Relaxed structures from a DFT study of an N dangling bond (backed by two Si) near the interface of Si3N4 on the polar faces of Al0.25Ga0.75N

They can include metastable forms and reference structures, such as a clean host or a free molecule. Learned potentials proposed many of the starting structures, and made any amorphous part.

A reaction's end (Al20Ga55H22N146Si50, charge +1), relaxed in r2SCAN:
293
Lattice="11.4786 0 0 -0.4415 11.4701 0 -0.3003 -0.2072 23.7841" pbc="T T T"
H 7.278 10.321 0.021
N 10.195 1.203 0.479
N 0.04 6.633 0.542
N 9.173 4.409 0.684
N 6.99 1.984 0.786
N 3.83 2.717 0.837
N 0.748 3.523 0.842
N 6.086 5.029 0.767
N 2.123 8.901 0.839
N 10.561 9.684 0.822
N 4.302 11.084 0.779
N 8.301 7.372 0.918
N 5.242 8.045 0.907
N 1.633 0.42 0.951
N 3.099 5.806 0.951
N 7.468 10.426 1.008
Ga 8.741 2.5 1.242
Ga 10.138 7.859 1.326
Al 9.249 10.972 1.313
Ga 6.535 0.28 1.42
Ga 3.358 0.896 1.438
Al 0.402 1.682 1.357
Ga 5.687 3.191 1.395
Ga 10.95 4.874 1.401
Ga 7.832 5.574 1.442
Al 4.763 6.272 1.446
Ga 1.789 7.052 1.37
Al 0.838 10.19 1.412
Ga 2.576 4.098 1.457
Ga 6.985 8.634 1.538
Ga 3.901 9.333 1.49
N 9.228 10.941 3.235
N 0.357 1.756 3.278
N 8.791 2.515 3.257
N 10.965 4.846 3.316
N 10.102 7.843 3.289
N 0.86 10.079 3.327
N 6.526 0.207 3.37
N 3.489 0.955 3.388
N 5.661 3.322 3.356
N 2.573 4.056 3.408
N 7.824 5.548 3.367
N 4.825 6.33 3.37
N 1.735 7.114 3.37
N 6.948 8.614 3.448
N 3.897 9.321 3.418
Ga 1.682 0.447 3.918
Ga 10.097 1.243 3.944
Ga 6.996 2.014 3.924
Ga 9.2 4.288 3.946
Al 3.042 5.831 3.915
Ga 10.546 9.649 3.922
Ga 3.904 2.755 3.982
Ga 0.803 3.518 3.967
Al 6.087 5.058 3.969
Ga -0.033 6.612 3.985
Ga 8.331 7.344 3.969
Al 5.216 8.079 4.008
Al 2.138 8.857 3.99
Ga 7.454 10.435 3.961
Ga 4.344 11.143 4.027
N 3 5.845 5.845
N 1.692 0.462 5.907
N 10.101 1.228 5.91
N 6.988 1.958 5.901
N 3.898 2.75 5.929
N 0.775 3.541 5.936
N 9.251 4.301 5.901
N 6.107 5.043 5.857
N -0.03 6.56 5.94
N 8.336 7.36 5.91
N 5.192 8.13 5.89
N 2.166 8.851 5.895
N 10.536 9.65 5.879
N 7.422 10.455 5.918
N 4.371 11.128 5.983
Al 6.549 0.213 6.524
Ga 8.757 2.504 6.502
Ga 5.672 3.26 6.527
Ga 2.578 4.055 6.508
Al 10.979 4.807 6.512
Ga 7.872 5.559 6.49
Ga 4.776 6.321 6.51
Al 1.723 7.094 6.484
Ga 10.112 7.872 6.523
Ga 6.977 8.642 6.496
Al 3.895 9.365 6.517
Ga 0.832 10.137 6.536
Ga 9.209 10.908 6.531
Ga 3.462 0.963 6.551
Ga 0.386 1.737 6.564
N 6.541 0.215 8.433
N 10.987 4.8 8.413
N 7.827 5.553 8.431
N 1.729 7.092 8.377
N 6.946 8.623 8.445
N 3.925 9.328 8.411
N 3.433 0.999 8.521
N 8.751 2.506 8.453
N 5.632 3.284 8.49
N 2.622 4.011 8.477
N 4.831 6.315 8.473
N 10.106 7.911 8.47
N 0.848 10.178 8.516
N 9.209 10.904 8.491
N 0.419 1.7 8.6
Ga 9.196 4.316 9.025
Al 6.108 5.033 9.047
Ga -0.037 6.612 9.021
Ga 8.315 7.358 9.01
Al 5.224 8.088 9.025
Al 1.75 0.421 9.135
Ga 10.047 1.222 9.074
Ga 6.973 1.998 9.088
Al 3.904 2.756 9.097
Ga 0.853 3.564 9.088
Ga 3.031 5.82 9.085
Ga 2.161 8.848 9.106
Ga 7.421 10.4 9.078
Ga 4.319 11.128 9.06
Ga 10.561 9.685 9.181
N 6.13 5 10.944
N -0.013 6.644 10.946
N 8.344 7.379 10.92
N 5.211 8.087 10.913
N 3.904 2.761 11.001
N 9.197 4.311 10.951
N 2.968 5.84 11.034
N 7.425 10.409 11.044
N 4.263 11.049 11.004
N 1.691 0.438 11.088
N 10.065 1.285 11.06
N 7.044 1.981 11.064
N 0.825 3.511 11.131
N 2.182 8.802 11.078
N 10.559 9.752 11.208
Al 0.372 1.721 11.257
Ga 10.958 4.881 11.527
Ga 6.464 0.17 11.592
Al 8.781 2.585 11.58
Ga 5.673 3.231 11.63
Ga 7.859 5.622 11.584
Ga 4.787 6.275 11.556
Ga 10.095 7.894 11.602
Ga 6.981 8.59 11.562
Al 3.931 9.266 11.607
Ga 3.49 0.967 11.711
Al 1.674 7.067 11.678
Ga 2.626 4.064 11.785
Ga 9.12 10.996 11.754
Ga 0.941 10.084 11.871
H -0.193 1.394 13.157
H 3.638 1.106 13.285
H 0.521 1.199 13.348
N 6.095 0.034 13.425
N 8.985 2.935 13.385
N 6.98 8.284 13.449
N 10.797 5.207 13.452
N 8.078 5.767 13.498
N 5.011 6.116 13.453
N 1.394 7.154 13.548
N 9.99 7.821 13.495
N 4.056 8.7 13.556
N 5.576 3.145 13.731
N 2.955 4.287 13.657
N 9.029 -0.002 13.806
N 1.564 9.832 13.817
H 6.547 3.404 13.945
H -0.008 4.545 13.87
Si 9.157 4.568 13.936
Si 8.394 7.417 14.011
Si 5.488 7.626 14.046
H 4.257 9.633 13.955
Si -0.213 6.85 14.122
Si 4.559 4.666 14.216
Si 2.384 8.344 14.321
H 0.474 2.653 14.374
H 9.311 10.96 14.368
Si 5.622 1.359 14.469
Si 6.956 11.186 14.485
Si 8.838 1.728 14.581
N 0.558 3.423 15.017
Si 2.186 3.928 15.129
Si 0.893 10.596 15.122
N 7.27 1.392 15.157
N 1.508 0.819 15.333
N 10.669 10.647 15.547
N 9.197 4.315 15.604
N 3.365 2.748 15.704
N 8.462 7.861 15.716
N 4.657 0.476 15.768
N 10.117 1.843 15.755
N 5.685 7.663 15.756
N 6.587 10.183 15.788
N 4.705 4.843 15.946
N -0.386 6.798 15.871
Si 10.615 3.47 16.044
N 2.802 8.059 16.01
Si 3.016 1.187 16.129
Si -0.108 0.802 16.167
H 9.017 5.104 16.212
N 1.952 5.275 16.249
Si 7.034 8.593 16.301
Si 4.535 3.351 16.843
Si 9.801 7.586 16.757
Si 4.369 7.936 16.752
N 1.293 10.049 16.759
Si 5.269 10.873 16.785
H 6.434 2.087 16.943
Si 0.5 5.765 17.014
Si 3.444 5.405 17.062
Si -0.364 10.196 17.169
N 4.243 9.585 17.386
N 11.076 4.218 17.477
Si 2.511 9.175 17.462
N 5.693 2.376 17.585
H 6.812 6.046 17.694
N 2.573 1.362 17.771
N 10.3 8.915 17.803
N -0.147 0.316 17.874
N 9.397 6.434 17.947
N 6.848 0.129 18.035
N 4.055 6.712 17.957
N 7.08 8.774 18.012
N 3.484 4.01 18.053
H 2.063 0.608 18.206
N 0.604 6.755 18.448
H 8.717 2.149 18.57
Si 7.925 5.993 18.655
Si 7.366 10.367 18.741
Si 2.664 2.736 18.791
Si 10.06 3.892 18.919
Si 5.903 1.284 19.018
N 9.646 2.21 18.977
N 8.354 4.43 19.204
Si 10.566 6.516 19.234
N 2.104 8.856 19.192
Si 10.355 0.688 19.292
N 8.974 10.675 19.364
Si 10.104 9.298 19.508
Si 6.499 8.13 19.579
Si 4.274 6.284 19.684
N 4.973 -0.065 19.812
N 1.298 3.031 19.828
Si 1.604 7.273 19.802
N 10.931 4.983 19.94
N 3.819 2.297 19.962
N 5.422 4.906 20.019
N 2.564 5.865 20.132
N 7.495 6.865 20.106
N 4.891 7.929 20.131
N 6.399 2.48 20.236
N 9.896 7.773 20.179
N 6.637 9.759 20.178
Si 7.107 4.049 20.302
N 2.137 0.325 20.36
Si 1.714 10.069 20.441
Si 1.127 4.658 20.477
N -0.031 9.893 20.458
Si 4.89 3.373 20.611
Si 3.77 0.743 20.653
Si 4.778 9.739 20.664
Si 1.123 1.6 20.913
N 10.984 0.938 21.004
H -0.391 10.705 20.976
Si 8.691 7.376 21.331
N 0.704 7.372 21.42
H 0.162 8.236 21.381
N 3.132 9.883 21.535
Si 7.257 10.098 21.778
N 8.364 0.288 22.017
N 7.344 4.327 22.04
N 0.775 4.832 22.19
N 9.544 6.032 22.221
N 8.204 8.751 22.181
H 7.558 0.835 22.344
N 4.067 0.947 22.331
N 4.499 3.651 22.266
N 5.526 10.152 22.266
Si 9.802 1.26 22.381
N 1.663 2.297 22.4
N 10.105 3.039 22.382
H 5.464 6.145 22.395
Si -0.164 6.244 22.505
Si 8.954 4.408 22.693
Si 5.758 4.755 22.797
Si 4.045 10.833 22.814
Si 3.418 2.417 22.901
Si 0.367 3.353 22.902
H 1.897 8.676 23.601
H 10.209 9.456 23.581
H 7.943 7.323 23.691
H 4.971 7.896 23.67

A reaction's end (Al20Ga55H22N146Si50, charge +1), relaxed in r2SCAN:
293
Lattice="11.4786 0 0 -0.4415 11.4701 0 -0.3003 -0.2072 23.7841" pbc="T T T"
H 7.263 10.325 0.018
N 10.195 1.199 0.473
N 0.042 6.631 0.536
N 9.173 4.408 0.68
N 6.987 1.982 0.778
N 3.829 2.716 0.835
N 0.748 3.522 0.835
N 6.086 5.027 0.767
N 2.123 8.9 0.837
N 10.56 9.682 0.816
N 4.303 11.081 0.779
N 1.634 0.418 0.94
N 3.099 5.806 0.939
N 8.302 7.372 0.914
N 5.241 8.044 0.906
N 7.465 10.425 1.002
Ga 8.736 2.5 1.243
Ga 10.138 7.859 1.327
Al 9.247 10.967 1.311
Ga 6.535 0.281 1.425
Ga 3.355 0.894 1.438
Al 0.404 1.679 1.354
Ga 5.686 3.189 1.398
Ga 10.951 4.873 1.399
Ga 7.833 5.573 1.442
Al 4.76 6.271 1.447
Ga 1.791 7.051 1.371
Al 0.838 10.19 1.409
Ga 2.577 4.1 1.455
Ga 6.984 8.633 1.537
Ga 3.899 9.331 1.494
N 9.226 10.94 3.229
N 0.356 1.757 3.269
N 8.788 2.517 3.251
N 10.963 4.848 3.31
N 10.102 7.845 3.287
N 0.859 10.08 3.321
N 6.525 0.209 3.371
N 3.487 0.957 3.384
N 5.659 3.323 3.355
N 2.573 4.059 3.403
N 7.823 5.549 3.365
N 4.821 6.332 3.368
N 1.734 7.116 3.369
N 6.946 8.616 3.446
N 3.894 9.323 3.419
Ga 1.681 0.448 3.917
Ga 10.096 1.244 3.938
Ga 6.995 2.017 3.928
Ga 9.2 4.289 3.947
Al 3.04 5.832 3.921
Ga 10.546 9.652 3.925
Ga 3.9 2.757 3.985
Ga 0.803 3.52 3.963
Al 6.085 5.06 3.969
Ga -0.034 6.612 3.986
Ga 8.331 7.346 3.969
Al 5.214 8.081 4.008
Al 2.134 8.86 3.993
Ga 7.454 10.436 3.963
Ga 4.34 11.146 4.03
N 2.996 5.848 5.848
N 1.691 0.465 5.894
N 10.097 1.232 5.895
N 6.986 1.962 5.901
N 3.892 2.754 5.93
N 0.774 3.547 5.921
N 9.251 4.304 5.899
N 6.104 5.047 5.855
N -0.032 6.562 5.94
N 8.335 7.364 5.906
N 5.189 8.134 5.889
N 2.161 8.858 5.897
N 10.536 9.656 5.88
N 7.421 10.459 5.917
N 4.365 11.134 5.985
Al 6.545 0.217 6.521
Ga 8.76 2.504 6.506
Ga 5.667 3.264 6.526
Ga 2.568 4.057 6.518
Al 10.982 4.807 6.516
Ga 7.872 5.563 6.487
Ga 4.772 6.325 6.511
Al 1.719 7.101 6.486
Ga 10.111 7.877 6.523
Ga 6.975 8.646 6.494
Al 3.891 9.37 6.518
Ga 0.831 10.151 6.547
Ga 9.21 10.919 6.533
Ga 3.45 0.969 6.56
Ga 0.385 1.742 6.556
N 6.532 0.218 8.428
N 10.992 4.797 8.417
N 7.825 5.561 8.426
N 1.726 7.104 8.379
N 6.944 8.628 8.441
N 3.92 9.334 8.412
N 3.418 1.008 8.533
N 0.419 1.707 8.539
N 8.755 2.507 8.454
N 5.628 3.29 8.488
N 2.611 4.014 8.485
N 4.826 6.322 8.473
N 10.105 7.916 8.469
N 0.848 10.202 8.531
N 9.212 10.919 8.49
Ga 9.197 4.322 9.013
Al 6.107 5.04 9.039
Ga -0.039 6.612 9.017
Ga 8.314 7.365 9.007
Al 5.222 8.096 9.022
Ga 10.086 1.24 9.095
Ga 6.974 2 9.075
Al 3.898 2.765 9.095
Ga 0.843 3.527 9.125
Ga 3.022 5.824 9.082
Ga 2.154 8.863 9.108
Ga 7.424 10.409 9.063
Ga 4.306 11.138 9.052
Al 1.717 0.462 9.176
Ga 10.559 9.696 9.177
N 9.191 4.323 10.94
N 6.13 5.01 10.935
N -0.017 6.654 10.944
N 8.344 7.388 10.921
N 5.211 8.098 10.912
N 3.903 2.773 11.005
N 2.968 5.852 11.034
N 7.427 10.412 11.027
N 4.254 11.056 11.002
N 1.689 0.474 11.14
N 10.068 1.301 11.051
N 7.032 1.978 11.051
N 0.819 3.509 11.14
N 2.178 8.814 11.081
N 10.56 9.762 11.205
Al 8.773 2.587 11.534
Ga 10.96 4.882 11.503
Ga 4.787 6.283 11.548
Ga 6.466 0.163 11.571
Al 0.34 1.732 11.635
Ga 5.677 3.243 11.623
Ga 7.856 5.63 11.574
Ga 10.097 7.908 11.595
Ga 6.982 8.601 11.556
Al 3.927 9.271 11.607
Ga 3.498 0.984 11.684
Al 1.67 7.077 11.67
Ga 9.123 11.02 11.718
Ga 2.612 4.076 11.778
Ga 0.942 10.113 11.869
H 0.147 1.596 13.248
H 3.899 1.19 13.322
N 6.067 -0.041 13.397
N 8.898 2.954 13.351
N 10.775 5.207 13.438
N 5.031 6.123 13.444
N 8.069 5.782 13.502
N 1.393 7.146 13.547
N 9.992 7.829 13.494
N 6.984 8.306 13.451
N 2.991 4.291 13.648
N 4.056 8.69 13.557
N 5.582 3.151 13.699
N 8.971 0 13.779
H -0.002 4.566 13.829
N 1.583 9.825 13.817
H 6.556 3.364 13.935
Si 9.133 4.57 13.916
H 4.252 9.627 13.949
Si 8.395 7.43 14.004
Si 5.494 7.631 14.041
Si -0.218 6.849 14.108
H 0.574 2.767 14.216
Si 4.597 4.666 14.195
Si 2.389 8.332 14.319
H 9.279 10.997 14.333
Si 5.477 1.301 14.371
Si 8.691 1.713 14.472
H 10.773 1.797 14.524
Si 6.907 11.147 14.472
N 0.622 3.454 14.978
N 7.187 1.364 15.118
Si 2.242 3.945 15.123
Si 0.909 10.584 15.115
N 1.534 0.801 15.362
N 10.254 1.836 15.455
N 10.679 10.642 15.536
N 9.21 4.271 15.588
N 3.387 2.73 15.699
N 8.463 7.853 15.715
N 4.627 0.425 15.761
N 5.686 7.652 15.753
N 6.576 10.168 15.796
N 4.73 4.827 15.936
N -0.38 6.783 15.864
Si 10.687 3.524 15.974
N 2.807 8.051 16.012
Si 3.03 1.173 16.146
Si -0.034 0.768 16.175
H 9.019 5.048 16.211
N 1.991 5.281 16.255
Si 7.032 8.579 16.303
Si 9.8 7.566 16.749
Si 4.558 3.334 16.83
Si 4.374 7.93 16.753
N 1.282 10.024 16.766
Si 5.258 10.857 16.786
H 6.422 2.033 16.916
Si 0.537 5.776 17.003
Si 3.484 5.394 17.065
Si -0.374 10.171 17.155
N -0.371 4.191 17.45
N 4.243 9.569 17.401
Si 2.511 9.159 17.464
N 5.7 2.344 17.571
H 6.821 6.03 17.686
N -0.177 0.324 17.849
N 2.583 1.357 17.782
N 10.284 8.903 17.797
N 9.407 6.408 17.936
N 6.843 0.112 18.032
N 3.514 3.996 18.046
N 4.082 6.702 17.96
N 7.082 8.758 18.013
H 2.109 0.593 18.238
N 0.611 6.755 18.439
Si 7.931 5.982 18.652
Si 7.361 10.354 18.736
Si 2.684 2.733 18.793
H 8.628 2.182 18.925
N 9.642 2.203 18.901
Si 10.064 3.885 18.883
Si 5.903 1.273 19.013
N 8.362 4.422 19.207
Si 10.573 6.505 19.224
N 2.109 8.844 19.196
Si 10.344 0.684 19.286
N 8.972 10.67 19.354
Si 10.1 9.289 19.505
Si 6.5 8.119 19.581
Si 4.28 6.277 19.688
N 4.976 -0.074 19.813
N 1.311 3.023 19.82
Si 1.61 7.265 19.804
N 10.941 4.967 19.911
N 3.835 2.285 19.962
N 5.428 4.897 20.019
N 2.568 5.855 20.125
N 7.499 6.853 20.101
N 4.894 7.919 20.14
N 6.416 2.476 20.225
N 9.899 7.761 20.168
N 6.639 9.749 20.178
Si 7.106 4.058 20.304
N 2.138 0.316 20.357
N -0.033 9.891 20.44
Si 1.717 10.059 20.44
Si 1.129 4.647 20.469
Si 4.901 3.361 20.614
Si 3.773 0.731 20.657
Si 4.78 9.731 20.666
Si 1.124 1.594 20.907
N 10.979 0.934 20.991
H -0.393 10.704 20.959
Si 8.696 7.365 21.326
N 0.705 7.365 21.412
H 0.162 8.228 21.373
N 3.134 9.878 21.535
Si 7.26 10.09 21.777
N 8.365 0.284 22.008
N 7.343 4.326 22.039
N 0.772 4.825 22.178
N 9.55 6.022 22.21
N 8.212 8.744 22.171
N 4.068 0.94 22.332
N 4.504 3.642 22.265
N 5.529 10.146 22.265
H 7.561 0.825 22.351
Si 9.802 1.254 22.387
N 1.663 2.292 22.392
N 10.103 3.033 22.373
H 5.461 6.139 22.392
Si -0.161 6.238 22.505
Si 8.955 4.402 22.692
Si 5.757 4.752 22.801
Si 4.048 10.827 22.818
Si 3.418 2.411 22.901
Si 0.366 3.347 22.896
H 1.9 8.674 23.6
H 10.209 9.453 23.576
H 7.943 7.323 23.687
H 4.967 7.895 23.669

A reaction's end (Al20Ga55H22N146Si50, charge +1), relaxed in r2SCAN:
293
Lattice="11.4786 0 0 -0.4415 11.4701 0 -0.3003 -0.2072 23.7841" pbc="T T T"
H 7.275 10.313 0.017
N 10.192 1.196 0.475
N 0.037 6.625 0.538
N 9.17 4.402 0.68
N 6.986 1.976 0.782
N 3.827 2.71 0.833
N 0.744 3.516 0.838
N 6.083 5.021 0.763
N 2.12 8.894 0.835
N 10.558 9.677 0.818
N 4.298 11.077 0.775
N 1.63 0.413 0.947
N 3.095 5.799 0.947
N 8.298 7.365 0.914
N 5.238 8.037 0.903
N 7.464 10.418 1.004
Ga 8.738 2.492 1.238
Ga 10.134 7.852 1.322
Al 9.245 10.964 1.309
Ga 6.532 0.273 1.416
Ga 3.354 0.889 1.434
Al 0.399 1.675 1.353
Ga 5.683 3.184 1.391
Ga 10.947 4.867 1.397
Ga 7.829 5.566 1.438
Al 4.759 6.264 1.442
Ga 1.786 7.045 1.366
Al 0.835 10.183 1.408
Ga 2.572 4.091 1.453
Ga 6.981 8.627 1.534
Ga 3.897 9.325 1.486
N 9.224 10.933 3.231
N 0.353 1.749 3.274
N 8.787 2.507 3.253
N 10.961 4.838 3.312
N 10.098 7.836 3.285
N 0.857 10.072 3.322
N 6.523 0.2 3.366
N 3.485 0.948 3.384
N 5.658 3.315 3.352
N 2.57 4.049 3.405
N 7.821 5.541 3.363
N 4.821 6.323 3.366
N 1.731 7.107 3.366
N 6.944 8.607 3.444
N 3.893 9.314 3.414
Ga 1.678 0.44 3.914
Ga 10.094 1.236 3.94
Ga 6.992 2.007 3.92
Ga 9.196 4.281 3.942
Al 3.039 5.824 3.911
Ga 10.542 9.641 3.918
Ga 3.9 2.748 3.978
Ga 0.8 3.511 3.963
Al 6.083 5.051 3.965
Ga -0.036 6.605 3.981
Ga 8.328 7.336 3.965
Al 5.213 8.072 4.003
Al 2.134 8.849 3.986
Ga 7.45 10.427 3.957
Ga 4.341 11.135 4.023
N 2.997 5.838 5.841
N 1.688 0.455 5.902
N 10.097 1.221 5.906
N 6.984 1.95 5.897
N 3.895 2.743 5.925
N 0.772 3.533 5.931
N 9.248 4.294 5.897
N 6.103 5.036 5.853
N -0.033 6.552 5.936
N 8.332 7.352 5.906
N 5.189 8.122 5.886
N 2.163 8.844 5.891
N 10.533 9.643 5.875
N 7.419 10.447 5.914
N 4.368 11.121 5.979
Al 6.545 0.205 6.52
Ga 3.458 0.956 6.547
Ga 8.753 2.496 6.498
Ga 5.668 3.253 6.523
Ga 2.575 4.048 6.505
Al 10.975 4.8 6.508
Ga 7.869 5.552 6.486
Ga 4.772 6.313 6.506
Al 1.719 7.087 6.48
Ga 10.109 7.864 6.519
Ga 6.973 8.635 6.492
Al 3.892 9.357 6.513
Ga 0.829 10.13 6.532
Ga 9.205 10.901 6.527
Ga 0.383 1.73 6.56
N 6.537 0.208 8.429
N 8.748 2.499 8.449
N 10.983 4.793 8.409
N 7.824 5.546 8.427
N 1.726 7.085 8.374
N 6.942 8.615 8.441
N 3.921 9.32 8.407
N 3.43 0.991 8.517
N 5.629 3.277 8.486
N 2.619 4.003 8.473
N 4.828 6.308 8.469
N 10.102 7.903 8.466
N 0.845 10.171 8.512
N 9.206 10.897 8.487
N 0.415 1.693 8.596
Ga 9.192 4.309 9.021
Al 6.105 5.025 9.043
Ga -0.04 6.605 9.017
Ga 8.311 7.351 9.006
Al 5.221 8.081 9.021
Al 1.746 0.414 9.131
Ga 10.043 1.215 9.07
Ga 6.97 1.991 9.084
Al 3.901 2.748 9.093
Ga 0.85 3.556 9.084
Ga 3.027 5.813 9.081
Ga 2.158 8.841 9.102
Ga 7.418 10.392 9.073
Ga 4.316 11.121 9.056
Ga 10.557 9.678 9.177
N 9.193 4.303 10.947
N 6.126 4.992 10.94
N -0.017 6.636 10.942
N 8.341 7.372 10.916
N 5.207 8.08 10.909
N 3.901 2.754 10.996
N 2.965 5.833 11.03
N 7.422 10.401 11.04
N 4.26 11.041 11
N 1.688 0.431 11.085
N 10.062 1.278 11.057
N 7.04 1.974 11.06
N 0.821 3.504 11.127
N 2.179 8.795 11.074
N 10.556 9.745 11.204
Al 0.369 1.714 11.254
Ga 10.954 4.874 11.524
Ga 6.461 0.162 11.588
Al 8.777 2.578 11.576
Ga 5.669 3.224 11.627
Ga 7.855 5.614 11.58
Ga 4.784 6.268 11.553
Ga 10.092 7.887 11.599
Ga 6.978 8.582 11.558
Al 3.928 9.259 11.603
Ga 3.488 0.96 11.707
Al 1.67 7.059 11.674
Ga 2.622 4.057 11.781
Ga 9.116 10.988 11.751
Ga 0.938 10.077 11.868
H -0.195 1.384 13.153
H 3.64 1.1 13.281
H 0.519 1.192 13.346
N 6.091 0.024 13.421
N 8.981 2.927 13.381
N 10.793 5.2 13.449
N 5.007 6.109 13.449
N 6.976 8.277 13.445
N 8.074 5.759 13.494
N 1.391 7.147 13.544
N 9.987 7.814 13.491
N 4.052 8.693 13.552
N 5.572 3.137 13.727
N 2.951 4.279 13.653
N 9.025 -0.01 13.802
N 1.56 9.825 13.813
H 6.543 3.396 13.942
H -0.012 4.538 13.867
Si 9.153 4.561 13.932
Si 8.39 7.409 14.007
Si 5.485 7.618 14.042
H 4.253 9.626 13.951
Si -0.217 6.843 14.118
Si 4.555 4.659 14.212
Si 2.38 8.337 14.317
H 0.466 2.648 14.368
H 9.308 10.953 14.365
Si 5.616 1.35 14.463
Si 6.952 11.178 14.481
Si 8.834 1.721 14.577
N 0.553 3.416 15.013
Si 2.181 3.92 15.126
Si 0.889 10.589 15.118
N 7.265 1.384 15.152
N 1.504 0.811 15.33
N 10.665 10.64 15.542
N 9.193 4.308 15.6
N 3.361 2.741 15.7
N 8.458 7.853 15.712
N 4.653 0.468 15.763
N 10.113 1.836 15.752
N 5.681 7.655 15.752
N 6.583 10.176 15.784
N 4.701 4.835 15.942
N -0.39 6.791 15.867
Si 10.61 3.463 16.041
N 2.798 8.051 16.006
Si 3.012 1.179 16.125
Si -0.112 0.794 16.163
H 9.012 5.096 16.209
N 1.948 5.267 16.245
Si 7.03 8.586 16.297
Si 4.365 7.929 16.748
Si 4.531 3.344 16.839
Si 9.797 7.579 16.753
N 1.289 10.041 16.756
Si 5.264 10.865 16.781
H 6.43 2.079 16.938
Si 0.496 5.758 17.01
Si 3.44 5.398 17.058
Si -0.368 10.189 17.165
N 4.24 9.577 17.382
N 11.072 4.211 17.474
Si 2.507 9.167 17.459
N 5.688 2.368 17.581
H 6.808 6.038 17.69
N 2.569 1.354 17.768
N 10.296 8.908 17.799
N -0.151 0.309 17.869
N 9.393 6.427 17.943
N 6.844 0.122 18.031
N 3.48 4.003 18.049
N 4.051 6.704 17.953
N 7.076 8.766 18.008
H 2.059 0.601 18.203
N 0.6 6.747 18.444
H 8.713 2.142 18.565
Si 7.921 5.986 18.651
Si 7.362 10.359 18.738
Si 2.66 2.728 18.787
Si 10.056 3.884 18.916
Si 5.9 1.276 19.014
N 9.642 2.203 18.972
N 8.35 4.423 19.2
Si 10.562 6.509 19.23
N 2.1 8.848 19.188
Si 10.351 0.681 19.288
N 8.97 10.668 19.36
Si 10.101 9.291 19.505
Si 6.495 8.122 19.575
Si 4.269 6.276 19.68
N 4.969 -0.071 19.808
N 1.294 3.023 19.824
Si 1.6 7.266 19.798
N 10.927 4.975 19.936
N 3.814 2.29 19.959
N 5.418 4.899 20.015
N 2.56 5.857 20.128
N 7.491 6.858 20.102
N 4.887 7.922 20.127
N 6.395 2.473 20.232
N 9.892 7.765 20.175
N 6.633 9.751 20.174
Si 7.103 4.042 20.298
N 2.133 0.317 20.356
Si 1.71 10.061 20.437
Si 1.122 4.651 20.473
N -0.036 9.885 20.454
Si 3.766 0.735 20.649
Si 4.886 3.366 20.607
Si 4.774 9.732 20.66
Si 1.119 1.592 20.909
N 10.98 0.93 21
H -0.395 10.698 20.972
Si 8.687 7.368 21.327
N 0.7 7.365 21.416
H 0.158 8.229 21.376
N 3.128 9.875 21.531
Si 7.253 10.091 21.774
N 8.36 0.281 22.013
N 7.34 4.319 22.036
N 0.771 4.824 22.186
N 9.541 6.025 22.217
N 8.2 8.744 22.178
H 7.554 0.828 22.341
N 4.063 0.94 22.327
N 4.495 3.644 22.262
N 5.522 10.145 22.262
Si 9.799 1.253 22.377
N 1.66 2.29 22.396
N 10.101 3.032 22.378
H 5.46 6.138 22.391
Si -0.168 6.237 22.501
Si 8.95 4.401 22.689
Si 5.754 4.747 22.793
Si 4.042 10.825 22.81
Si 3.414 2.409 22.897
Si 0.363 3.345 22.898
H 1.894 8.668 23.597
H 10.205 9.448 23.577
H 7.939 7.316 23.687
H 4.968 7.889 23.666
